* CdI2-type palladium ditelluride, molybdenum-for-palladium substitution, under -1% of biaxial strain in the (0001) plane, 11.1% Mo: PBEsol length of lattice vector a 3.998 Å, lattice constant c 5.209 Å, average distance from the dopant site to its 6 nearest neighbors 2.706 Å, relative change in volume per atom 1.443 %
* B27-titanium monoboride, hafnium-for-titanium substitution, 25% Hf: PBEsol length of lattice vector a 6.176 Å, length of lattice vector b 3.081 Å, lattice constant c 4.629 Å, average distance from the dopant site to its 7 nearest neighbors 2.453 Å, relative change in volume per atom 5.843 %
* sodium titanium oxide NaTi<sub>2</sub>O<sub>3</sub> (space group P-3m1, No. 164), fluorine-for-oxygen substitution (6-fold site), 16.7% F: PBE length of lattice vector a 3.032 Å, lattice constant c 8.255 Å, average distance from the dopant site to its 6 nearest neighbors 2.400 Å, relative change in volume per atom 3.989 %
* Te4S5 (space group P1): PBEsol length of lattice vector a 6.492 Å, length of lattice vector b 6.722 Å, lattice constant c 6.753 Å
* half-Heusler VCoSn: PBE length of lattice vector a 5.806 Å, ρ 7.758 g/cm³, nearest-neighbor distance averaged over all atoms 2.514 Å, mean Sn–neighbor distance (4 nearest neighbors) 2.514 Å
* NiO (space group Fm-3m), Cu substituting for Ni, 25% Cu: PBE (remark: not the ground state) length of lattice vector a 4.223 Å, average distance from the dopant site to its 6 nearest neighbors 2.111 Å, relative change in volume per atom 0.691 %
* Na<sub>3</sub>Sc<sub>3</sub>Ag<sub>6</sub>As<sub>4</sub>P<sub>2</sub> (space group P321, No. 150): PBE length of lattice vector a 6.906 Å, lattice constant c 8.548 Å
* Fe<sub>3</sub>Sn intermetallic (space group P6<sub>3</sub>/mmc, No. 194), bismuth-for-tin substitution, 1 in 6: PBEsol length of lattice vector a 5.406 Å, lattice constant c 4.255 Å, average distance from the dopant site to its 12 nearest neighbors 2.754 Å, relative change in volume per atom 2.119 %
* MgO (space group R-3m), N substituting for O, under -2.4% of biaxial strain in the (111) plane, 1 in 16: PBE length of lattice vector a 2.931 Å, lattice constant c 7.472 Å, average distance from the dopant site to its 6 nearest neighbors 2.117 Å, relative change in volume per atom 0.770 %
* Cd<sub>2</sub>PI (space group R3m, No. 160), sulfur-for-phosphorus substitution, 1 in 7: PBE+D3(BJ) length of lattice vector a 4.376 Å, lattice constant c 22.71 Å, average distance from the dopant site to its 4 nearest neighbors 2.592 Å, relative change in volume per atom 0.830 %
* ferroelectric orthorhombic hafnia: PBE length of lattice vector a 5.268 Å, length of lattice vector b 5.048 Å, lattice constant c 5.079 Å
* calcium indium aluminum arsenide CaInAl<sub>2</sub>As (space group P3m1, No. 156): PBE length of lattice vector a 4.379 Å, lattice constant c 7.397 Å, ρ 3.837 g/cm³, nearest-neighbor distance averaged over all atoms 2.774 Å, shortest nearest-neighbor distance 2.685 Å